Calculated properties

* monoclinic HfO2 (space group P2_1/c, #14), Ag-for-Hf substitution (Ag_Hf), μ_tot(q = +2) = 1 μB, μ_tot(q = +1) = 0 μB, q = +1 in a metastable atomic configuration: DFT-HSE06 (remark: the host also self-traps holes; such energies were too low in their lab check) optical ionization energy (vertical) for hole detrapping from charge +2 1.39 eV